Simulation summary

| Crystal | Space group | Case | Functional | Remark | Result |
|---|---|---|---|---|---|
| TbMoB4 (terbium molybdenum boride) | Pbam, no. 55 | - | r2SCAN | - | volume 11 Å³/atom |
| BaIn2P2 (barium indium phosphide) | P63/mmc, no. 194 | - | r²SCAN+rVV10 | - | shear modulus 35 GPa; Young's modulus 86.7 GPa |
| In2Te2Se | R-3m | - | r²SCAN+rVV10 | - | shear modulus 13 GPa; Young's modulus 35 GPa |
| Ba3Sb2O | Pbam, no. 55 | (120) face | r2SCAN | - | surface energy 0.6 J/m2 |
| La-Pd-Al compound LaPdAl3 | I4mm, no. 107 | (112) face | r2SCAN | - | surface energy 1.2 J/m2 |
| SrTi2Nb2O6 (strontium titanium niobium oxide) | P4/mmm, no. 123 | - | r2SCAN | - | formation energy -2.9 eV/atom |
| Mn24Fe5 | Fmm2 | - | r2SCAN | the magnetic order is undecided | net magnetic moment 0.0 μB/atom |
| K4Mg3H10 (potassium magnesium hydride) | I4/mmm, no. 139 | - | r2SCAN | - | shear modulus 25 GPa; Young's modulus 59 GPa |